Compound & Space group & System & Theory & Result \\
\hline
Bi$_{4}$Sb$_{2}$SeTe$_{8}$ & Cm & - & r2SCAN+D3(BJ) & atomic volume 34 Å³/atom \\
VFeRh$_{14}$ & P4/mmm & neutral Vac$_{Rh}$ (site 4 of 5), supercell size: 32 atoms & DFT-PBEsol & density of states within about 0.4 eV of the Fermi energy 1.240 states/eV per atom; spin polarization around the Fermi energy 2.81 %; total spin moment per cell 5.9 μB; maximum atom-resolved spin moment 2.837 μB \\